First-principles data

Compound	Symmetry	Functional	Result	measured
CuAlGeS4	I-4, No. 82	r²SCAN+rVV10	ρ 3.45 g/cm3; formation energy with respect to competing phases -5 meV/atom; E_coh 4.19 eV atom⁻¹	CuAlGeS4 (tetragonal): density = 3.35 g/cm³ (directly measured)
YCrTeO6	P-31c, No. 163	r²SCAN+U	ρ 5.48 g/cm3; formation energy with respect to competing phases -15 meV/atom	-
Cu2SnS3	Cc	r²SCAN+rVV10	ρ 4.80 g/cm3; formation energy with respect to competing phases 21 meV/atom; E_coh 3.92 eV atom⁻¹; DOS at the Fermi level 0.01 per eV per atom	density = 4.708 g/cm³ (monoclinic, single crystal, X-ray density)
Cd3BeS4	P-43m	r²SCAN+rVV10	ρ 4.51 g/cm3; formation energy with respect to competing phases 46 meV/atom; E_coh 3.36 eV atom⁻¹	-
Sr2NiGe3	Fmmm	r²SCAN	ρ 5.31 g/cm3; formation energy with respect to competing phases -14 meV/atom; E_coh 3.93 eV atom⁻¹; DOS at the Fermi level 0.42 per eV per atom	-
Cu2GaSe2S	Cc, No. 9	HSE	ρ 5.22 g/cm3; formation energy with respect to competing phases 53 meV/atom	-
Cu2CdSnSe3S	Cm, No. 8	r²SCAN	ρ 5.51 g/cm3; formation energy with respect to competing phases 13 meV/atom; E_coh 3.30 eV atom⁻¹	-
Zr6C3O2	C2/m, No. 12	GGA-PBEsol	ρ 6.92 g/cm3; formation energy with respect to competing phases -45 meV/atom; DOS at the Fermi level 0.26 per eV per atom	-